Computed values

Q: What does PBEsol give for h-Al<sub>2</sub>Ti (-3.6% biaxial strain in the (001) plane, other dimensions held)?
A: The density of states within about 0.2 eV of the Fermi level is 0.399 states/eV per atom, the energy relative to the unstrained cell is 38.42 meV/atom and the mean in-plane stress, positive in tension is -11.79 GPa.

Q: What does PBEsol give for Ni<sub>3</sub>PtGeSi<sub>3</sub> (No. 6) (+1% biaxial strain in the (001) plane)?
A: The density of states within about 0.2 eV of the Fermi level is 0.283 states/eV per atom, the energy relative to the unstrained cell is 2.258 meV/atom and the mean in-plane stress, positive in tension is 2.799 GPa.

Task: estimate the LDA result for V2MnSi (Fm-3m).
Answer: density of states within about 0.2 eV of the Fermi level 1.369 states/eV per atom, mean Fermi velocity 2.340 10⁵ m/s, spin polarisation near the Fermi level 33.55 % and largest spin moment on one atom 0.615 μB

Task: estimate the AM05 result for face-centered cubic Ta.
Answer: density of states within about 0.2 eV of the Fermi level 1.232 states/eV per atom and mean Fermi velocity 5.566 10⁵ m/s

Q: What does PBEsol give for WP (No. 194) (at 2.5 GPa, started as NiAs type)?
A: The density of states within about 0.2 eV of the Fermi level is 0.369 states/eV per atom, the mean Fermi velocity is 6.947 10⁵ m/s and the enthalpy relative to the WC type structure is 66.38 meV/atom.

Task: estimate the SCAN result for NbZrSr<sub>2</sub>O<sub>6</sub> (No. 87) (+2.4% biaxial strain in the (100) plane).
Answer: density of states within about 0.2 eV of the Fermi level 0.262 states/eV per atom

Q: What does TPSS give for MoTiN (No. 156)?
A: The density of states within about 0.2 eV of the Fermi level is 0.422 states/eV per atom and the mean Fermi velocity is 4.856 10⁵ m/s.

Task: estimate the LDA result for Li<sub>2</sub>AsCl (No. 187) (at 2 GPa) (remark: doubtful).
Answer: density of states within about 0.2 eV of the Fermi level 0.090 states/eV per atom

Q: What does PBE+D4 give for Ga<sub>2</sub>NP (No. 156)?
A: The density of states within about 0.2 eV of the Fermi level is 0.081 states/eV per atom.

Task: estimate the PBEsol result for Mo<sub>3</sub>W<sub>4</sub> (No. 12) (+0.75% uniaxial strain along [001]).
Answer: density of states within about 0.2 eV of the Fermi level 0.535 states/eV per atom, energy relative to the unstrained cell 0.791 meV/atom and uniaxial stress, positive in tension 2.449 GPa

Task: estimate the PBE result for Al<sub>2</sub>In<sub>2</sub>NSb<sub>3</sub> (No. 25).
Answer: density of states within about 0.2 eV of the Fermi level 0.215 states/eV per atom

Task: estimate the BLYP result for Sn<sub>2</sub>LaBaO<sub>6</sub> (No. 155).
Answer: density of states within about 0.2 eV of the Fermi level 0.107 states/eV per atom

Task: estimate the vdW-DF-cx result for AgAuB2C2 (P-3m1) (-3% biaxial strain in the (0001) plane, other dimensions held).
Answer: density of states within about 0.2 eV of the Fermi level 0.247 states/eV per atom

Q: What does vdW-DF-cx give for PtWS<sub>4</sub> (No. 10) (at 0.5 GPa)?
A: The density of states within about 0.2 eV of the Fermi level is 0.474 states/eV per atom.

Task: estimate the PBE result for ordered Co<sub>2</sub>Ge<sub>0.5</sub>Si<sub>0.5</sub> (No. 187) (on the lattice of Pd4GeSi).
Answer: density of states within about 0.2 eV of the Fermi level 1.740 states/eV per atom, spin polarisation near the Fermi level -67.08 % and largest spin moment on one atom 1.639 μB

Task: estimate the PBEsol result for TlPd<sub>5</sub>As (No. 123) (+1% uniaxial strain along [100]).
Answer: density of states within about 0.2 eV of the Fermi level 0.153 states/eV per atom, energy relative to the unstrained cell 0.574 meV/atom and uniaxial stress, positive in tension 1.138 GPa